Within SCAN, NiPd₃In₄ (space group Im3̄m, cubic) (remark: doubtful: it includes the strain energy of another functional's geometry) is found to have an energy of mixing from PdIn and NiIn in the Pm-3m structure of 22.02 meV/atom.